PBEsol+SOC predicts that MnCo₅ [No. 123] (remark: doubtful) has a magnetic moment of 1.01 μB per atom. WC gives a (100) slab of Cu₂MnSiS₄ [No. 121] (slab thickness = 7.9 Å) a magnetic moment of 0.54 μB per atom.